Crystal; Symmetry; Case; Theory; Remark; Result
amorphous In-Ga-Zn oxide (In:Ga:Zn = 1:1:2); -; "Ga atom (neighbours O at 1.87, 1.89, 1.91 and 2.17 Å; H at 1.69 Å; nearest metal Zn at 2.93 Å; 1.69 Å from the defect) at an O vacancy with one H 2.4 Å away (charge -1; as H on metal; the missing O was bonded to 1 In, 1 Ga and 2 Zn; the metals nearest to the vacant site are Zn at 1.5 Å, Zn at 1.6 Å, In at 2.0 Å, Ga at 3.0 Å and Ga at 3.6 Å)"; HSE06 ΔSCF on r2SCAN geometries; "not checked against measurements; a learned potential made the glass; it may ionize in a larger cell; metals trap two of the electrons, and in HSE06 such forms are almost never as stable as charge +1; includes a lasting rearrangement of the glass; without the cell's charged background, about 0.2 eV higher per unit of positive charge"; core-level Ga 2p binding-energy shift (relative to its element's mean in the defect-free film) -0.29 eV
amorphous oxide with a metal composition of In:Ga:Zn = 1:3:6; -; "11 O atoms (those within 4 Å of the defect) at an O vacancy holding one H (charge +1; as H on metal; the missing O was bonded to 2 Ga and 1 Zn; nearest metals Ga at 1.8 Å, Ga at 1.8 Å, Zn at 2.6 Å, Zn at 3.2 Å and Ga at 3.4 Å)"; DFT-r2SCAN; "not checked against measurements; a learned potential made the glass; without the cell's charged background, about 0.2 eV higher per unit of positive charge"; mean initial-state O 1s binding-energy shift (relative to the same atoms without the defect) 0.17 eV
(101) surface of α-cristobalite SiO₂ with 4.9 Q³ silanols/nm²; -; "band of the O-H stretch of weakly hydrogen-bonded OH bonded to Si (the 2nd highest in wavenumber of 3 such; one mode per cell) at the reacting site after the step Hf-O-H* + TiCl4 → Hf-O-TiCl3* + HCl (earlier: HfCl4 binds at O-H and loses Cl as HCl, then H2O replaces the grafted group's Cl with OH, releasing HCl (three times)), 1.6 nm² surface cell"; rev-vdW-DF2; "not checked against measurements; the product may have lower forms"; infrared intensity (per cell, field normal to the surface) 120 km/mol
pristine InP(110); -; "N atom (in H3N2; bonded to H and N, and to In of the surface) of the adsorbed product of the step N2H4 → NHNH2* + H* (N2H4 dissociates at a bond to H), surface concentration Γ = 0.68 nm⁻²"; PBEsol ΔSCF on r2SCAN+rVV10 geometries; "not checked against measurements; the product may have lower forms"; core-level N 1s binding-energy shift (relative to N bonded to 2 H and N in gaseous N2H4) -3.22 eV
V_Ga near the interface of pseudomorphic In₀.₅Ga₀.₅As on InP(001); -; depth 8.1 Å in In₀.₅Ga₀.₅As from interface 1, 4 As nearest neighbours; DFT-r2SCAN; "one site in one model; a metastable level in HSE06; the defect moves or rebonds away from this site; a broken-symmetry spin state; the same calculation in HSE06 missed its lab check"; transition level above valence band of In0.5Ga0.5As (0/-1) 0.19 eV
otherwise H-covered Ge(001)-2×1; -; reaction GeH3Cl(g) → GeH3* + Cl* (dissociative adsorption) at the two atoms of one dimer (bare Ge and bare Ge), 2.56 nm² cell; transition-state theory on HSE06-D3(BJ)//r2SCAN+rVV10 with a ωB97M-V cluster correction; r2SCAN+rVV10 missed its lab check on barriers; "log10 of the rate of crossing the barrier in s⁻¹ (from the gas at 1 Torr, per free site, 300 °C) 2.3; log10 of the rate of crossing the barrier in s⁻¹ (from the gas at 1 Torr, per free site, 400 °C) 2.2; log10 of the rate of crossing the barrier in s⁻¹ (from the gas at 1 Torr, per free site, 500 °C) 2.2; log10 of the rate constant of crossing the barrier in s⁻¹ (from the adsorbed state, 300 °C) 6.9; log10 of the rate constant of crossing the barrier in s⁻¹ (from the adsorbed state, 400 °C) 7.7; log10 of the rate constant of crossing the barrier in s⁻¹ (from the adsorbed state, 500 °C) 8.3"
a-GaZnO (Ga:Zn = 1:1); -; "Zn atom (with a share of the trapped electrons; neighbours O at 1.85 and 2.19 Å; nearest metal Ga at 2.41 Å; 3.82 Å from the defect) at interstitial H (charge -1; as a hydroxyl; nearest metals Zn at 2.4 Å, Ga at 2.5 Å, Ga at 2.6 Å, Zn at 2.7 Å and Ga at 3.0 Å)"; HSE06 ΔSCF on r2SCAN geometries; "not checked against measurements; a learned potential made the glass; metals trap two of the electrons; includes a lasting rearrangement of the glass; without the cell's charged background, about 0.2 eV higher per unit of positive charge"; core-level Zn 2p binding-energy shift (relative to its element's mean in the defect-free film) 0.16 eV
theta-Al₂O₃; -; (N_O–Ga_Al) defect complex, charge 0, spin 1/2, on the Al site with 4 O at a mean 1.77 Å and the O site with 3 Al at a mean 1.79 Å, about C1 symmetry, nucleus: Al with 3 O at 1.75 to 1.79 Å and 1 N at 1.82 Å, 1.82 Å from the atom with the most spin; DD-PBE0 on HSE06 geometries; the isotropic part lacks core polarization; "isotropic ²⁷Al hyperfine coupling a -35.4 MHz; axial ²⁷Al hyperfine coupling b (A∥ = a + 2b) -0.79 MHz"
orthorhombic TiSi₂ (titanium silicide); Cmcm, no. 63; point defect Brᵢ, lowest-energy site, Br kicks out Si and occupies its site, Br coordinated by 6 Ti and 7 Si, host Si displaced off-lattice, Br referenced to HBr with H₂ as by-product; DFT-r2SCAN; "not checked against measurements; the lowest interstitial has a host atom off its site, which may take a high barrier to reach"; "solution energy (without zero-point energy) 7.88 eV; solution energy (with zero-point energy) 7.88 eV"
reaction Ir(EtCp)(cod)* → Ir(cyclo[C(CHCH3)CHCHCHCH])(cod)* + H* on Ir(211) precovered with 1.1 (EtCp) per nm²; -; 1.82 nm² cell, cod: 1,5-cyclooctadiene; harmonic transition-state theory on RPBE//rev-vdW-DF2; "the layer rearranges into a higher form than its reference, and a lower one may exist; an adsorbate's ring lies on the surface, and has nearly left its metal; the search may have missed a lower arrangement of the layer; may be too fast, as any rise to the separated fragments isn't counted; the reactant is unbound in this method, so this means little"; "log10 of the forward rate constant in s⁻¹ (200 °C) 6.0; log10 of the forward rate constant in s⁻¹ (300 °C) 7.2; log10 of the forward rate constant in s⁻¹ (400 °C) 8.1"
cubic Si; Fd-3m, no. 227; oxygen at a substitutional silicon site at the extrinsic stacking fault on the (111) plane, q = 0; r2SCAN (VASP); not checked against measurements; "segregation energy (on the site nearest the fault plane, negative if bound) -0.002 eV; segregation energy (on the lowest site near the fault, negative if bound) -0.033 eV; change in the fault energy per 1% of sites (estimated for a dilute random solution) -1.6 mJ/m²"
thermal ALD of Mo2N on Mo/N-terminated β-Mo2N(001) from Mo((CH3)3CN)2(N(CH3)2)2, then (CH3)2NNH2; -; doses: 10 Pa for 2 s then 100 Pa for 10 s, with 5 s purges; a mean-field microkinetic model on r2SCAN+rVV10//rev-vdW-DF2 (worse than guessing on published processes); "this model missed its lab check; the model lacks some of a nitride's states, so a lack of growth may be false; the model has no sink for the precursor's carbon, so any that stays limits growth; saturation is unsure, as dense layers rebuild the surface; no growth of Mo2N, with solid C favoured; that may be false, as this functional puts deposition too far uphill"; "net Mo growth per cycle (100 °C) 0.00 atoms/nm²; net N growth per cycle (100 °C) 0.00 atoms/nm²; net Mo growth per cycle (200 °C) 0.00 atoms/nm²; net N growth per cycle (200 °C) 0.00 atoms/nm²; net Mo growth per cycle (300 °C) 0.00 atoms/nm²; net N growth per cycle (300 °C) 0.00 atoms/nm²"
monolayer ZrSSe on monolayer SnSe₂, Se-Zr-S from the bottom, in AbC AbC stacking; -; registry given bottom first, anions in caps, strained to a shared lattice constant a; optB86b-vdW; not checked against measurements; "electrostatic potential step (vacuum above minus below) 60.4 mV; interlayer shear mode of rigid layers 17.5 cm-1; interlayer breathing mode of rigid layers 31.8 cm-1"
ZnInGaO4; R3m; vacancy on O's site, ordered model, (3 Ga + 1 Zn)-coordinated O site, charge +2, no free-carrier scattering, 1e20 defects/cm³; r2SCAN + T-matrix and Boltzmann transport; "this method missed its lab check on dopants that give free carriers; the defect's scattering is probably a little low; the change in the bonds probably reaches beyond the atoms calculated; the real, disordered material conducts heat much less well; a lower structure may have been missed; this charge state may not be the stable one"; mean phonon-defect scattering rate (1.5 THz) 2.3 ns⁻¹
H-covered InN(000-1) surface; -; "reaction SiH4(g) + H* → SiH3* + H2(g) (exchange with a surface group; the molecule's H atom bonds to the surface group's H atom, and the rest of the molecule stays on the surface) at a surface N atom, H adatoms at 0.75 per surface atom, 1.30 nm² cell"; transition-state theory on rev-vdW-DF2//r2SCAN+rVV10; not checked against measurements; "log10 of the rate of crossing the barrier in s⁻¹ (from the gas at 1 Torr, per free site, 400 °C) 1.4; log10 of the rate of crossing the barrier in s⁻¹ (from the gas at 1 Torr, per free site, 550 °C) 1.7; log10 of the rate of crossing the barrier in s⁻¹ (from the gas at 1 Torr, per free site, 700 °C) 1.9; log10 of the rate constant of crossing the barrier in s⁻¹ (from the adsorbed state, 400 °C) 9.4; log10 of the rate constant of crossing the barrier in s⁻¹ (from the adsorbed state, 550 °C) 10.1; log10 of the rate constant of crossing the barrier in s⁻¹ (from the adsorbed state, 700 °C) 10.7"
decomposition of surface-bound HCOOH to surface-bound COOH and H on Ru(10-15) with 5.9 coadsorbed C₂H₅ per nm²; -; supercell area of 1.35 nm²; harmonic transition-state theory on optB88-vdW//rev-vdW-DF2; "the same calculation in rev-vdW-DF2 missed its lab check on clean surfaces' barriers; the layer rearranges into a higher form than its reference, and a lower one may exist; the layer has a lower arrangement that the search missed; the search may have missed a lower arrangement of the layer"; "log10 of the forward rate constant in s⁻¹ (200 °C) 5.0; log10 of the forward rate constant in s⁻¹ (300 °C) 6.3; log10 of the forward rate constant in s⁻¹ (400 °C) 7.2"